{"formula": "2H-WSSe", "case": "+2% biaxial strain in the (0001) plane, other dimensions held", "xc": "rev-vdW-DF2", "lowest optical phonon at the zone centre (negative if imaginary) [cm⁻¹]": 21.54}